First-principles data

We ran r2SCAN+rVV10 on Ge(111)-H surface (one H on each top Ge atom) at an adsorbed HF coverage of 0.8 per nm² (simulation cell with a 1.25 nm² cross-section parallel to the surface) (remark: a rebuilt layer, which a real surface needn't reach) and found that its mean Bader charge (added H bonded to 1 Ge) is -0.35 e and its mean H-Ge bond length (added H bonded to 1 Ge) is 1.550 Å.